DFT results

formula	space group	system	theory	remark	shortest Re–As bond length, q = +1 [Å]	magnitude of the Re displacement from its lattice site for defect charge +1 [Å]
Al4Sb3As	No. 215	Re dopant on an Al site, chemically ordered alloy	r2SCAN+rVV10	this charge state isn't settled	2.44	0.09